PBE+D3(BJ) gives BiSbSTe2 in R3m, #160 (-2.4% biaxial strain parallel to (0001)) a lattice constant a of 4.096 Å, a lattice constant c of 29.68 Å, a density of 7.138 g/cm³, a mean distance to the nearest neighbour of 2.905 Å, a shortest distance from Bi to its first shell of neighbours of 3.008 Å and a longest distance from Bi to its first shell of neighbours of 3.264 Å.